First-principles data

When ordered Sn<sub>0.75</sub>Si<sub>0.25</sub>S<sub>2</sub> [R-3m, rhombohedral] is calculated with PET-OMAD-S (machine-learned potential), the ΔE<sub>f</sub> is -0.5 eV/atom.
When TiHfCN [Cm, monoclinic] (-0.75% uniaxial strain along [010]) is calculated with DFT (PBEsol), the mean atomic volume is 11 Å^3/atom.
We ran DFT-LDA on Cd2MnS2Se [P3m1] (remark: not the ground state) and found that its direction-averaged hole mass m<sub>h</sub> (harmonic mean) is 0.229 m0 and its maximum spin magnetic moment on a single atom is 4.594 μ_B.
We ran DFT (PBE) on NaLiNb<sub>2</sub>O<sub>6</sub> [R3, rhombohedral] (remark: doubtful) and found that its electron effective mass is 2.46 m0.
We ran DFT (PBE) on ordered In<sub>0.5</sub>Al<sub>1.5</sub>O<sub>3</sub> [Cm, monoclinic] and found that its computed lowest direct band-gap energy E<sub>dir</sub> is 3.573 eV.
When PdNi6 [Immm] (+1.6% biaxial strain in the (010) plane, other dimensions held) is calculated with DFT (PBEsol), the average distance from each atom to its closest neighbor is 2.466 Å, the d<sub>min</sub>(Ni–first shell) is 2.445 Å and the maximum distance from Ni to its first-shell neighbors is 2.862 Å.
When a two-dimensional crystal of SnPbSSe is calculated with HSE06 hybrid DFT, the computed lowest direct band-gap energy E<sub>dir</sub> is 1.238 eV.
We ran PET-MAD-S 1.6+D3(BJ) (machine-learned potential) on SnPtS<sub>4</sub> [P2/m, monoclinic] and found that its Hill-averaged shear modulus G<sub>H</sub> is 29.12 GPa, its Young's modulus (Voigt–Reuss–Hill average) is 72.12 GPa and its VRH Poisson's ratio is 0.238.
We ran DFT (PBEsol) on Au<sub>2</sub>PdIn [P4/mmm, tetragonal] (-3% biaxial strain in the (001) plane, other dimensions held) and found that its lowest zone-centre optic mode frequency (negative when imaginary) is 88.44 cm-1.
We ran AM05 on RbNa<sub>5</sub>S<sub>6</sub> [Amm2, orthorhombic] and found that its mean atomic volume is 25 Å^3/atom.
When InGaAl4As6 [C222] (biaxial ε_∥ = -1.2%, (001) plane) is calculated with r2SCAN meta-GGA, the lattice parameter a is 5.681 Å, the b is 16.98 Å, the cell length c is 5.816 Å, the density is 4.391 g/cm3, the average distance from each atom to its closest neighbor is 2.462 Å and the d<sub>min</sub>(In–first shell) is 2.599 Å.
We ran r2SCAN+D3(BJ) on Bi<sub>4</sub>As [I4/mmm, tetragonal] (remark: doubtful) and found that its mean density of states in a window of roughly ±0.2 eV centred on E<sub>F</sub> is 0.611 states/eV per atom.